| compound | space group | system | theory | E_surf [J/m²] |
|---|---|---|---|---|
| Ga2ZnBa8 | C2/m, #12 | (110) surface plane, film 11.0 angstroms in thickness | r2SCAN | 0.44 |